First-principles data

Q: What does PBEsol give for tetragonal FeRh2In (P4/mmm, No. 123) (P4/mmm configuration, 33% heteroatomic pairs)?
A: The cell volume per atom is 15 Å^3/atom.

Task: estimate the HSE06 result for trigonal Pb2In2S3Po2 (P-3m1, No. 164).
Answer: computed E_gap 0.3 eV

Task: estimate the r2SCAN+D3(BJ)-ATM result for triclinic Rb2TeSeS4 (P1, No. 1).
Answer: cell volume per atom 31 Å^3/atom

Task: estimate the r2SCAN result for monoclinic MgZnPb2P4O16 (C2/m, No. 12).
Answer: average electron effective mass 0.63 m_e

Q: What does TASK give for triclinic C20H20S2 (P-1, No. 2)?
A: The computed E_gap is 3.3 eV.

Task: estimate the PBEsol result for WTiSi2 (Pmn21).
Answer: cell volume per atom 14 Å^3/atom

Q: What does r2SCAN give for Li2SnSTe2 (P3m1) (remark: without LO-TO splitting)?
A: The highest-frequency Γ mode without LO–TO splitting is 277 cm⁻¹.

Q: What does SevenNet-l3i5 (machine-learned potential) give for rhombohedral Pb4SSe2Te (R3m, No. 160) (R3m configuration, 20% heteroatomic pairs)?
A: The cell volume per atom is 31 Å^3/atom.

Task: estimate the vdW-DF2 result for Ta3Zr2Fe2 (C2/m) (+2.4% biaxial strain in the (001) plane, other dimensions held).
Answer: electronic DOS in a window of about ±0.2 eV centered on the Fermi energy 1.013 states/eV per atom

Task: estimate the SCAN result for CaMnF6 (P312).
Answer: cell volume per atom 13 Å^3/atom

Q: What does r2SCAN give for trigonal Sr2CoZnO2S2 (P3m1, No. 156)?
A: The lowest photon energy hν with α ≥ 10 μm⁻¹ is 3.430 eV, the reflectance (589 nm) is 15.10 %, the refractive index n (λ = 589 nm) is 2.254, the extinction coefficient at 589 nm is 0.177, the refractive index n (λ = 193 nm) is 2.126 and the extinction coefficient at 193 nm is 1.186.

Q: What does HSE06 give for Mo4AuGeC2 (P-6m2) (-1.6% uniaxial strain along [11-20])?
A: The computed E_gap is 0.0 eV.

Task: estimate the r2SCAN result for triclinic NaFeClBr3 (P1, No. 1).
Answer: largest local magnetic moment (spin contribution) 3.835 μB

Q: What does SevenNet-l3i5 (machine-learned potential) give for NbPd2 (Immm)?
A: The cell volume per atom is 16 Å^3/atom.

Q: What does rev-vdW-DF2 give for Mo2S2SeTe (P3m1)?
A: The lowest optical-branch frequency at the BZ center (negative for an imaginary mode) is 28.16 cm⁻¹.

Task: estimate the HSE06+D3(BJ) result for monoclinic C4S6 (P21/c, No. 14) (remark: doubtful: it includes the strain energy of another functional's geometry).
Answer: formation energy 0.2 eV per atom

Q: What does PBEsol give for rhombohedral CrBiS2 (R-3m, No. 166)?
A: The computed E_gap is 0.0 eV.

Task: estimate the HSE06+D3(BJ) result for C6H4Br2O2S (Pc) (+2% biaxial strain in the (001) plane, other dimensions held).
Answer: computed E_gap 4.1 eV

Task: estimate the LAK result for rhombohedral Cd3Be2Se3Te2 (R3m, No. 160) (under 4 GPa).
Answer: electronic DOS in a window of about ±0.2 eV centered on the Fermi energy 0.181 states/eV per atom

Q: What does PBEsol give for trigonal ZrVN2 (P3m1, No. 156) (under biaxial strain of -1% in the (0001) plane)?
A: The cell volume per atom is 10 Å^3/atom.

Q: What does r2SCAN+rVV10 give for tetragonal Ti2TaVN2 (P4mm, No. 99) (under biaxial strain of -1.5% in the (100) plane)?
A: The cell volume per atom is 12 Å^3/atom.

Task: estimate the LDA (VWN) result for cubic PdCu4Ag (F-43m, No. 216).
Answer: electronic DOS in a window of about ±0.2 eV centered on the Fermi energy 0.409 states/eV per atom

Task: estimate the optB88-vdW result for WZnSi2 (I-4m2).
Answer: electronic DOS in a window of about ±0.2 eV centered on the Fermi energy 0.639 states/eV per atom and Fermi velocity averaged over the Fermi surface 3.982 10⁵ m/s

Task: estimate the LDA result for Al6NP3As2 (Pm) (remark: doubtful: the gap is so narrow that the bands may be crossed or inverted).
Answer: computed direct gap Eg,dir 0.070 eV